| Formula | Space group | System | Theory | Remark | Result |
|---|---|---|---|---|---|
| PtTeCl2 | P-1 | - | rVV10 | - | formation energy -0.61 eV/atom |
| Rb3OI | Pm-3m | - | r2SCAN | - | lattice constant a 5.576 Å; density 3.824 g/cm³; mean distance to the nearest neighbour 3.019 Å |
| Ca3W2As6 | I4/mmm | - | HSE06 | without LO-TO splitting | highest zone-center phonon 329 cm-1 |
| In3Al2As3Sb2 | R3m | +3% isotropic strain within the (10-10) plane | r2SCAN | - | strain normal to the (10-10) plane -2.018 % |
| Li2HgSnSeTe3 | Cm | uniaxial [010] strain of +1.6% | HSE06 | - | lowest optical phonon at the zone centre (negative if imaginary) 35.23 cm⁻¹ |
| HfInN2 | P4/mmm | - | AM05 | - | density of states within about 0.4 eV of the Fermi level 0.274 states/eV per atom; highest zone-centre vibration of the computed cell 500.2 cm⁻¹ |
| CrGa2S4 | P-3m1 | (0001) biaxial strain, ε∥ = +1.5%, ε⊥ = 0 | LDA | - | density of states within about 0.2 eV of the Fermi level 0.595 states/eV per atom; spin polarisation near the Fermi level 54.46 %; largest spin moment on one atom 2.966 μB |
| Ti3Mo2 | R-3m | - | LDA | - | formation energy -0.13 eV/atom |